Calculated properties

| formula | case | functional | remark | result |
|---|---|---|---|---|
| pristine Ru(0001) | reaction Hf(NEtMe)4 → Hf(NEtMe)3* + NEtMe* (Hf(NEtMe)4 = tetrakis(ethylmethylamido)hafnium) at a full inhibitor layer of (dimethylamino)trimethylsilane (bound by SiMe3(NMe2) → SiC5H14N* + ½ H2; 1.9 per nm²), 1.57 nm² cell | optB88-vdW//r²SCAN+rVV10 | not checked against measurements; the inhibitors move aside, over an unknown barrier | ΔE, separated reactants → adsorbed products 0.86 eV |
| the reaction TiI* → Ti* + I* on Si/Ti-terminated C54-TiSi2(131) (axes a < b < c) | - | r²SCAN+rVV10//rev-vdW-DF2 | this method puts whole depositions too far uphill | reaction energy relative to isolated adsorbed species, without coadsorbate interactions 0.78 eV |
| elementary step CH$_3$CH(CH$_3$)NH* + * → CH$_3$CH(CH$_3$)N* + H* on NiSi$_2$(111) with Si termination | - | optB88-vdW//rev-vdW-DF2 | not checked against measurements | reaction energy relative to isolated adsorbed species, without coadsorbate interactions 0.91 eV |
| dissociation of adsorbed SiH$_4$ into adsorbed SiH$_3$ and H on Mo(110) | - | r²SCAN+rVV10//rev-vdW-DF2 | not checked against measurements | reaction energy relative to isolated adsorbed species, without coadsorbate interactions -0.39 eV |
| low-cristobalite SiO$_2$(101) carrying 4.9 single (Q³) SiOH groups per 100 Å² | reaction O-AlCl2* + OH → O-AlCl(OH)* + Cl (ligand's substitution by a radical; following O-H* + AlCl3 → O-AlCl2* + HCl; the grafted Al is bonded to one O and one OH of the surface), 1.63 nm² cell | RPBE//r²SCAN+rVV10 | not checked against measurements | net energy change from isolated reactants to isolated products -0.64 eV; energy of reaction with all products still adsorbed, relative to the isolated reactants -0.77 eV; gaseous product desorption energy 0.13 eV |
| Mo(NH$_2$)Br* dissociation to Mo(NH$_2$)* and Br* on the Mo/N termination of β-Mo$_2$N(001) | - | optB88-vdW//rev-vdW-DF2 | this method puts whole depositions too far uphill; the program warned about an electronic state | reaction energy relative to isolated adsorbed species, without coadsorbate interactions 0.52 eV |
| the reaction SiClN(CH3)2* → N(CH3)2* + SiCl* on Si-terminated Mo3Si(110) | - | RPBE//rev-vdW-DF2 | not checked against measurements | reaction energy relative to isolated adsorbed species, without coadsorbate interactions 0.25 eV |
| reaction Al(N(CH3)2)(iPr-amd)* → Al(iPr-amd)* + N(CH3)2* on Al/Ni-terminated NiAl(110) | iPr-amd: N,N'-diisopropylacetamidinate | r²SCAN+rVV10//rev-vdW-DF2 | this method puts whole depositions too far uphill | reaction energy relative to isolated adsorbed species, without coadsorbate interactions 0.73 eV |
| amorphous Si$_3$N$_4$, surface groups: 4.3 NH$_2$/nm² + 4.3 NH/nm² | reaction N-H* + HfCl4 → N-HfCl3* + HCl at a full inhibitor layer of 1,2-ethanedithiol (bound by ethanedithiol + NH2* → C2H5S2* + NH3; 3.4 per nm²), 1.16 nm² cell | rev-vdW-DF2//r²SCAN+rVV10 | not checked against measurements; its edge-sharing tetrahedra may be unusually reactive; one patch of a glass that a learned potential made; the reference layer relaxed to a lower form; the slab has a lower form | E(separated products) − E(separated reactants) 0.42 eV |
| bare Cu(111) | reaction [C6H5S]* + HfCp(NMe2)3 → NMe2* + [C6H5S]Hf(C5H5)(NMe2)2 (HfCp(NMe2)3 = (cyclopentadienyl)tris(dimethylamido)hafnium) at a full inhibitor layer of benzenethiol (bound by PhSH → C6H5S* + ½ H2; 5.4 per nm²), less one molecule per cell,, 1.48 nm² cell | rev-vdW-DF2//r²SCAN+rVV10 | not checked against measurements; a surface atom is drawn up, over an unknown barrier | ΔE, separated reactants → adsorbed products 1.36 eV |
| bare Rh(111) | reaction F* + BF2* → BF3 (ligand's removal by a reducing agent's fragment; following BF3 → BF2* + F*; the grafted B is bonded to two Rh of the surface), 0.99 nm² cell | r²SCAN+rVV10 | not checked against measurements; r2SCAN+rVV10's magnetism here may be an artefact | reaction energy to the separated products -0.48 eV; ΔE$_r$ to the adsorbed product state, prior to desorption -0.84 eV; product desorption energy 0.36 eV |
| the reaction Co(tmeda)(C2H5)Cl* → Co(tmeda)Cl* + C2H5* on Al/Co-terminated CoAl(110) | tmeda: tetramethylethylenediamine | rev-vdW-DF2 | this method puts whole depositions too far uphill; the program warned about an electronic state | reaction energy relative to isolated adsorbed species, without coadsorbate interactions -0.96 eV |
| pristine W(110) | reaction [C2H6N]* + AlMe3 → Me* + [C2H6N]AlMe2 (AlMe3 = trimethylaluminium) at a full inhibitor layer of bis(dimethylamino)dimethylsilane (bound by SiMe2(NMe2)2 → SiC4H12N* + C2H6N*; 1.3 per nm²), 1.48 nm² cell | rev-vdW-DF2//r²SCAN+rVV10 | not checked against measurements | E(separated products) − E(separated reactants) 0.08 eV |
| clean Si(001)-2x1, rebonded SB-stepped | reaction C2H2(g) → C2H2* (addition to dangling bonds; one C atom bonds to each site) at the two atoms of the upper terrace's last dimer (bare Si and bare Si), 4.73 nm² cell | r²SCAN+rVV10 | not checked against measurements; the steps were kept buckled, though a level form with spins is lower in some methods | reaction energy from separated reactants to product -2.99 eV |
| the reaction CH3CHCH* + O* → CH3CHC* + OH* on Co(0001) | - | r²SCAN+rVV10//rev-vdW-DF2 | not checked against measurements | reaction energy relative to isolated adsorbed species, without coadsorbate interactions -0.07 eV |
| reaction of adsorbed WOF$_4$ with adsorbed Si to form adsorbed WOF$_3$ and adsorbed SiF on the Si-terminated (112) surface of WSi$_2$ in the tetragonal structure | - | RPBE//rev-vdW-DF2 | this method puts whole depositions too far uphill; the surface itself rearranges | reaction energy relative to isolated adsorbed species, without coadsorbate interactions -1.20 eV |
| CH$_3$OH(ads) → CH$_2$OH(ads) + H(ads) on Si-terminated PtSi(011) (axes b < a < c) | - | optB88-vdW//rev-vdW-DF2 | not checked against measurements | reaction energy relative to isolated adsorbed species, without coadsorbate interactions -0.49 eV |
| bare cubic TaN(100), distorted | reaction MoO2Cl2 → MoOCl2* + O*, 1.54 nm² cell | optB88-vdW//r²SCAN+rVV10 | not checked against measurements; a structure isn't fully relaxed; its electronic state is in doubt; other bonds change too; the ideal slab's distortion is peculiar to this cell; the product is barely a minimum | ΔE, separated reactants → adsorbed products -4.85 eV |
| the reaction TaCp(CO)4* → Ta(CO)4* + (Cp)* on Al-terminated Al3Ta(110) | - | r²SCAN+rVV10//rev-vdW-DF2 | this method puts whole depositions too far uphill | reaction energy relative to isolated adsorbed species, without coadsorbate interactions -1.06 eV |
| clean (100)-oriented TiN surface | reaction OctPO3H2 → C8H18O3P* + H* (by O-H scission, with the H going to the surface's N; OctPO3H2 = octylphosphonic acid), 1.78 nm² cell | rev-vdW-DF2//r²SCAN+rVV10 | not checked against measurements | ΔE, separated reactants → adsorbed products -2.54 eV |
| a-Al$_2$O$_3$ (7.2 OH/nm²) | reaction [C6H6N]* + Ru(tmm)(CO)3 → [C6H6N]Ru(tmm)(CO)2* + CO (Ru(tmm)(CO)3 = tricarbonyl(trimethylenemethane)ruthenium) at a full inhibitor layer of aniline (bound by aniline + OH* → C6H6N* + H2O; 4.5 per nm²), less one molecule per cell,, 1.11 nm² cell | rev-vdW-DF2//r²SCAN+rVV10 | not checked against measurements; one patch of a glass that a learned potential made; the slab has a lower form | ΔE, separated reactants → adsorbed products 1.14 eV; E(separated products) − E(separated reactants) 1.26 eV |
| reaction Ir(chd)* → Ir* + chd* on Ir(211) | chd: 1,3-cyclohexadiene | rev-vdW-DF2 | this method puts whole depositions too far uphill | reaction energy relative to isolated adsorbed species, without coadsorbate interactions -0.10 eV |